{"compound": "Ru(CH2CHCHCH2)(CO)2 on the (0001) surface of ruthenium", "method": "rev-vdW-DF2", "longest carbon-oxygen bond length in the adsorbate [Å]": 1.19}